Simulation summary

With PET-MAD, we obtain for the Zr2SnN(0001) surface (space group P6_3/mmc, no. 194) a machine learning force field (MLFF) energy of nondissociative H2O adsorption at MLFF-relaxed geometries of -0.71 eV.
Calculations on La2GdHfO5N (space group Cmc21) with DFT-r2SCAN yield a volume of 15.9 Å^3/atom.
With DFT-HSE06, we obtain for LiBaSb (space group P6_3/mmc, no. 194) a computed min. direct gap of 1.45 eV and a computed band gap including spin-orbit coupling of 1.05 eV.
Calculations on RbAuSn15Te15 (space group P1, no. 1) with DFT-r2SCAN yield an incompressibility of 23 GPa.
Calculations on the (0001) surface of Cr2HfO8 (space group P-3m1) with r2SCAN+rVV10 yield an ionisation potential from a semi-local functional of 8.85 eV and a CBM depth below vacuum (semi-local functional) of 6.50 eV.
With r2SCAN+rVV10, we obtain for TiTa3S6 (space group P6322) a shear modulus of 78 GPa and an E of 187 GPa.
Calculations on NaRuO3 (space group Pn-3, no. 201) with DFT-r2SCAN yield a volume of 12.8 Å^3/atom.
Calculations on Ni34Zn12N11 (space group Cmmm) with DFT-r2SCAN yield a ΔHf of -0.17 eV per atom.
With DFT-r2SCAN, we obtain for W8Fe2Al (space group I4/mmm, no. 139) a magnetic moment of 0.00 μ_B/atom.
With DFT-r2SCAN, we obtain for Pt3Ga3Ge4 (space group Im-3m, no. 229) a theoretical density of 10.52 g/cm3, an energy above the lowest-energy combination of other phases of 89 meV per atom, an energy of cohesion of 4.46 eV per atom and a DOS at the Fermi level of 0.25 per eV per atom.
With DFT-r2SCAN, we obtain for Co2WAl (space group Fm-3m) a mean formation energy of a set of vacancies of 1.45 eV.
Calculations on the inverse trirutile Cr2WO6(001) surface (space group P4_2/mnm, no. 136) with DFT-r2SCAN yield a surface energy σ of 1.62 J/m².